DFT results

According to HSE06@PBE, the neutral O vacancy (V_O) (site 4 of 4) in ordered Ge0.25Si0.75O2 (C2, #5) (24-atom host supercell) has a calculated largest energy gap near the Fermi level of 6.000 eV and a calculated energy gap between occupied and unoccupied states of 6.000 eV.